DFT results

| compound | space group | case | theory | remark | result |
|---|---|---|---|---|---|
| an isolated pair of neutral Na and Re atoms | - | lowest electronic state found, the interaction energy over the bare nuclei's repulsion | scalar-relativistic r2SCAN | not checked against measurements; lacks spin-orbit coupling, which matters here | V(r)/[Z₁Z₂e²/(4πε₀r)] at a separation of 1.5 Å 0.00161; V(r)/[Z₁Z₂e²/(4πε₀r)] at a separation of 1.6 Å 0.00121; V(r)/[Z₁Z₂e²/(4πε₀r)] at a separation of 1.8 Å 0.000674; V(r)/[Z₁Z₂e²/(4πε₀r)] at a separation of 2 Å 0.000336; V(r)/[Z₁Z₂e²/(4πε₀r)] at a separation of 2.2 Å 0.000129; V(r)/[Z₁Z₂e²/(4πε₀r)] at a separation of 2.4 Å 5.45e-06 |
| Rh(CH2CHCHCH2)Cp adsorbed on Rh(211) precovered with 11.2 H per nm² | - | surface cell area 1.78 nm² | rev-vdW-DF2 | this method missed its lab check on clean surfaces; it binds differently on the clean surface | shift in adsorption energy vs. the clean surface (positive if weaker) 1.00 eV |
| RP Ba3Ti2O7 | - | (001) film at +2% biaxial strain, space group Fmm2 | r2SCAN+rVV10 | not checked against measurements | energy cost of straining the stress-free cell 67.7 meV per formula unit; average in-plane stress σ_avg (> 0 for tension) 2.9 GPa |
| the reaction cyclo[C(CHCH2)CHCHCHCHCH]* → cyclo[C(CHCH)CHCHCHCHCH]* + H* on Ru(10-11) | - | - | r2SCAN+rVV10//rev-vdW-DF2 | not checked against measurements | ΔE of reaction with adsorbates at infinite separation -0.27 eV |
| Ti(OiPr)4 adsorbed on fluorinated wurtzite ZnO(10-10), with 11.9 F per nm² | - | 0.50 intact molecules per nm² | RPBE-D3//r2SCAN+rVV10 | not checked against measurements; the surface is metastable, as it has a lower form; a bond of the surface opens | adsorption energy, negative when adsorption is favourable -1.79 eV |
| gas-phase ion-pair formation e⁻ + SiF(NHMe) → SiF⁻ + NHMe⁺ (rearranged) + e⁻ | - | - | ωB97M-V//ωB97X-D3(BJ) | not checked against measurements | Eth (thermochemical, 0 K) 9.64 eV |
| H interstitial in amorphous Ga-Zn-O (Ga:Zn = 1:1) | - | S8 (162-atom structural model) | r2SCAN | a learned potential made the glass; not checked against measurements; the RPA puts such levels lower in energy | E_CBM − ε(+1/-1) for the lowest-energy site at each q (hydride only at q = -1) -0.66 eV; E_CBM − ε(+1/-1), each charge state in its own ground-state site -0.66 eV |
| decomposition of surface-bound CH2NH to surface-bound CHNH and hydrogen adatom on Mo(111) | - | - | rev-vdW-DF2 | this method missed its lab check | activation energy (Ea) relative to the adsorbed reactant state 0.56 eV; apparent activation barrier, referenced to the gas-phase reactant -1.82 eV |
| tetragonal CaRh2Si2 | No. 139 | cell and coordinates from the r²SCAN meta-GGA | HSE06 + Boltzmann transport with a constant relaxation time | the same calculation in r2SCAN missed its lab check on Hall coefficients for a constant mean free path; the mean Hall coefficient's sign depends on the scattering that is assumed | weak-field ordinary Hall coefficient at 295 K with the magnetic field along the a axis 3.17 ×10⁻¹⁰ m³/C; RH (ordinary, B → 0, B ∥ c, T = 295 K, negative if electron-like) -0.470 ×10⁻¹⁰ m³/C; orientationally averaged weak-field ordinary Hall coefficient at 295 K 1.95 ×10⁻¹⁰ m³/C |
| monoclinic hafnium oxide | - | Se substituting for O, 3-fold Hf-coordinated O site, mean distance 2.08 Å, total magnetic moment 0 μB for q = +2 and 1 μB for q = +1 | HISS | it has rearranged away from the named sites; one charge is never the lowest (negative U); the host also self-traps holes; such values missed their lab check | vertical optical emission energy, defect to valence band, charge +1 before capture 0.92 eV; vertical absorption energy for exciting a valence band electron to the defect at charge +2 5.36 eV |
| bare Cu(111) | - | reaction FC6H4NH2 → C6H5FN* + H* (by C-H scission), 0.88 nm² cell | rev-vdW-DF2//r2SCAN+rVV10 | not checked against measurements | reaction energy from the separated reactants to the adsorbed products -0.07 eV |
| a-InGaZnO (In:Ga:Zn = 5:1:3) | - | O atom (of a hydroxyl; neighbours Zn at 2.01 Å (which has 4 O), In at 2.17 Å (5 O), In at 2.30 Å (6 O); H at 1.002 Å; 1.0 Å from the defect) at interstitial H (charge +1; as a hydroxyl; nearest metals Zn at 2.2 Å, Ga at 2.5 Å, In at 2.7 Å, In at 2.7 Å and In at 2.7 Å) | LAK on r2SCAN geometries | such values missed their lab check; a learned potential made the glass; the structure isn't a minimum in HSE06 | ¹⁷O quadrupolar coupling constant C_Q -4.25 MHz; asymmetry parameter of the nuclear quadrupole interaction 0.67 |
| SiF2I adsorbate on Ru/Si-terminated RuSi(110) in the CsCl structure | - | - | rev-vdW-DF2 | - | net adsorbate charge (Bader partitioning of the electron density) 0.00 e; work function change upon adsorption at one adsorbate per 0.97 nm² 0.29 eV; highest adsorbate normal-mode frequency (harmonic approximation) 851 cm⁻¹ |
| methylated amorphous SiO2 (a model of SiOCH), with 2.8 Si-CH3 and 1.4 OH per nm², carrying the product of O-H* + Ru(EtCp)(dmpd) → O-Ru(EtCp)* + Hdmpd | - | reaction Ru(EtCp)* + H2 → RuH* + EtCpH, 1.45 nm² cell, gas at 10 Pa | transition-state theory on r2SCAN+rVV10 | not checked against measurements; a structure isn't fully relaxed; from a constrained structure, not a true saddle; one patch of a glass that a learned potential made; the precursor's own reaction is doubtful; the slab may have a lower form; with estimated vibrations | log10(net TOF / s⁻¹) at 150 °C, without competing reactions -35.7; log10(net TOF / s⁻¹) at 250 °C, without competing reactions -27.4; log10(net TOF / s⁻¹) at 350 °C, without competing reactions -21.8; log10(net TOF / s⁻¹) at 450 °C, without competing reactions -17.8 |
| the gas-phase protolysis WF6 + CH3CH(CH3)OH → W(CH3CH(CH3)O)F5 + HF | - | - | transition-state theory with Eckart tunneling on ωB97M-V//ωB97X-D3(BJ) | this method missed its lab check on rates | log₁₀ of the rate coefficient in cm³ molecule⁻¹ s⁻¹ at 100 °C in the high-pressure limit -22.0; log₁₀ of the rate coefficient in cm³ molecule⁻¹ s⁻¹ at 200 °C in the high-pressure limit -20.6; log₁₀ of the rate coefficient in cm³ molecule⁻¹ s⁻¹ at 300 °C in the high-pressure limit -19.6; log₁₀ of the rate coefficient in cm³ molecule⁻¹ s⁻¹ at 400 °C in the high-pressure limit -18.9 |
| O-atom loss on electron ionization of gaseous GeOCl2 (products: GeCl2⁺ + O + 2 e⁻) | - | - | ωB97M-V//ωB97X-D3(BJ) | not checked against measurements | Eth (thermochemical, 0 K) 13.28 eV |
| rock salt-type AlN:Ga (33.3% of cations) | - | no applied stress, one SQS realization with cell contents Al32Ga16N48 | LDA | the same calculation in r2SCAN+rVV10 missed its lab check | ΔE vs. wurtzite (B4) 462.0 meV per formula unit |
| loss of one H atom from adsorbed SiH3CH3 to the surface, forming SiH2CH3* and H*, on Si-terminated WSi2(112) in the tetragonal phase | - | - | harmonic transition-state theory on r2SCAN+rVV10//rev-vdW-DF2 | the same calculation in rev-vdW-DF2 missed its lab check on barriers | log₁₀ of the forward rate constant kf (s⁻¹) at 200 °C 8.7; log₁₀ of the forward rate constant kf (s⁻¹) at 300 °C 9.2; log₁₀ of the forward rate constant kf (s⁻¹) at 400 °C 9.5; log10 of the reverse rate constant in s⁻¹ at 300 °C, per site at unit coverages -1.6; log10 of the reactive sticking coefficient at 300 °C -2.9 |
| wurtzite AlN with Sc on 29.2% of the cation sites | - | stress-free, one quasi-random Al34Sc14N48 cell | PBEsol | the same calculation in r2SCAN+rVV10 missed its lab check | k_t² 19.7 % |
| a-InGaZnO4 (cooling rate 3 K/ps) | - | O atom (bonded to 2 In, 1 Ga and 1 Zn; 3.60 Å from the defect) at an O vacancy (charge 0; the missing O was bonded to 3 In and 1 Zn; nearest metals Zn at 1.7 Å, In at 1.8 Å, In at 2.6 Å, In at 3.1 Å and In at 3.3 Å) | HSE06 on r2SCAN geometries | such values missed their lab check; a learned potential made the glass | ¹⁷O quadrupolar coupling constant C_Q 1.76 MHz |
| fluorinated α-Al2O3(0001) with 15.3 F/nm² | - | ligand transfer F* + SiCl4 → Cl* + SiFCl3, which hands Cl to a top Al atom (originally bonded to 3 O and 3 F), 1.37 nm² surface cell | ωB97M-V//r2SCAN+rVV10 | not checked against measurements | adsorption energy of the reactant in the initial state, negative when bound -0.35 eV; reaction energy from the separated reactants to the separated products, in the surface's lowest form found 0.55 eV |
| gaseous SnHMe2⁻ | - | anion of: hydridodimethyltin | ωB97M-V//ωB97X-D3(BJ) | - | lowest-energy spin multiplicity 1 |
| the reaction Al(CH3CH(CH2)CH3)3Br* → Al(CH3CH(CH2)CH3)2Br* + CH3CH(CH2)CH3* on Al/Sc-terminated Al3Sc(111) | - | - | harmonic transition-state theory on rev-vdW-DF2 | this method missed its lab check on barriers | log₁₀ of the forward rate constant kf (s⁻¹) at 200 °C 5.9; log₁₀ of the forward rate constant kf (s⁻¹) at 300 °C 7.1; log₁₀ of the forward rate constant kf (s⁻¹) at 400 °C 7.9; log10 of the reverse rate constant in s⁻¹ at 300 °C, per site at unit coverages 1.8 |
| amorphous In-Ga-Zn oxide (In:Ga:Zn = 4:1:1) | - | O vacancy (charge +1; the missing O was bonded to 4 In; nearest metals In at 2.2 Å, In at 2.2 Å, In at 2.3 Å, In at 2.7 Å and In at 3.8 Å) | HSE06 | not checked against measurements; a learned potential made the glass; it may ionize in a larger cell | energy with respect to the mean of the two adjacent charge states (positive means this state is never stable) 1.21 eV |
| interstitial oxygen in amorphous indium gallium zinc oxide (In:Ga:Zn = 1:4:1) | - | at a site where it rests at charge 0 as a peroxide ion, with O bonded to Ga at 1.91 Å, Zn at 1.94 Å, and O bonded to Ga at 1.86 Å, In at 2.26 Å, Fermi level at the conduction band minimum, against ½O2 | r2SCAN | a learned potential made the glass; not checked against measurements, and a related check on crystals missed; one site in one model | energy required to form the defect in charge state -2 -1.27 eV |
| w-BeO:Mg with Mg at 41.7% of cation sites | - | no applied stress, one SQS realization with cell contents Be28Mg20O48 | LDA | not checked against measurements | low-frequency dielectric constant for E ⊥ c, clamped cell 8.31; clamped static relative permittivity along the c axis 9.32; optical dielectric constant normal to the c-axis 3.08; high-frequency dielectric constant parallel to the c axis 3.13 |
| cubic cobalt disilicide | No. 225 | shear displacement of 1/2[1-10] across the (111) slip plane, slip between atomic layers 1.54 Å apart, 3% compression along the plane normal, energies as enthalpies at fixed normal stress | LDA on r2SCAN geometries | not checked against measurements | unstable stacking-fault energy, also relaxed sideways 1325 mJ/m² |
| initially bare NiAl(110), after adsorbing 26.0 F per nm² | - | removal of one surface atom as Ni(g), 0.92 nm² cell | r2SCAN+rVV10 | not checked against measurements; a rebuilt layer, which a real surface needn't reach; an upper bound | energy of removal at the most favourable site found, using surface ligands where any are needed 5.43 eV |
| amorphous TiO2 surface with an OH density of 4.1 nm⁻² | - | reaction Hf(NMe2)4 → Hf(NMe2)3* + NMe2* (Hf(NMe2)4 = tetrakis(dimethylamido)hafnium), cell footprint 1.46 nm², gas pressure set to 10 Pa | transition-state theory on optB88-vdW//r2SCAN+rVV10 | r2SCAN+rVV10 missed its lab check on sticking probabilities; one patch of a glass that a learned potential made; the product can fall back, so it assumes a further step that takes 1 s; with estimated vibrations | log10(net TOF / s⁻¹) at 150 °C, without competing reactions -4.8; log10(net TOF / s⁻¹) at 250 °C, without competing reactions -3.7; log10(net TOF / s⁻¹) at 350 °C, without competing reactions -5.7; log10(net TOF / s⁻¹) at 450 °C, without competing reactions -7.5 |
| clean W(100) | - | one impact of a neutral 25 eV He atom, normal incidence, impact parameters 1.36 Å to top-layer W and 1.23 Å to W at depth 1.5 Å, slab at 0 K, depth measured from the topmost host atom, positive inward | r2SCAN molecular dynamics | the slab is thin for this impact; one trajectory, not a mean | depth coordinate of the projectile at time 67.2 fs 14.38 Å |
| reaction Ni(Me-amd)2(g) + H2(g) → Ni(s) + 2 HMe-amd(g) | - | HMe-amd: N,N'-dimethylacetamidine, Me-amd: N,N'-dimethylacetamidinate | RPBE//rev-vdW-DF2 | this method missed its lab check, putting depositions too far uphill | reaction energy without zero-point or thermal corrections -1.45 eV; reaction free energy at 200 °C with each gas at 1 bar -1.37 eV; reaction free energy at 300 °C with each gas at 1 bar -1.40 eV; reaction free energy at 400 °C with each gas at 1 bar -1.42 eV |
| a-InGaZnO (In:Ga:Zn = 1:2:1) | - | In atom (neighbours O at 2.10, 2.16, 2.16, 2.16, 2.27 and 2.28 Å; nearest metal Ga at 3.26 Å; 5.2 Å from the defect) at an O vacancy (charge +1; the missing O was bonded to 1 In and 2 Ga; nearest metals Ga at 1.7 Å, In at 2.0 Å, Ga at 2.4 Å, Zn at 2.7 Å and Ga at 3.6 Å) | r2SCAN | not checked against measurements; a learned potential made the glass; this method's Ga and In couplings were 30 to 70% too small in two measured radicals; the isotropic part lacks core polarization; this form is never the stable one in HSE06 | Fermi contact term for ¹¹⁵In 45.0 MHz; principal hyperfine parameter Aii of ¹¹⁵In (smallest in magnitude) 42.4 MHz; ¹¹⁵In hyperfine coupling tensor principal component (intermediate in magnitude) 42.8 MHz; ¹¹⁵In hyperfine coupling tensor principal component (largest in magnitude) 50.0 MHz |